Formula & Symmetry & Method & Remark & ΔE$_{mix}$ vs. Fm$\bar{3}$m Fr$_{2}$RbBiF$_{6}$ and Fm$\bar{3}$m Fr$_{2}$RbBiH$_{6}$ [meV atom⁻¹] \\
\hline
Fr$_{2}$RbBiH$_{2}$F$_{4}$ & I4/mmm, No. 139 & LAK & doubtful: it includes the strain energy of another functional's geometry & 21.59 \\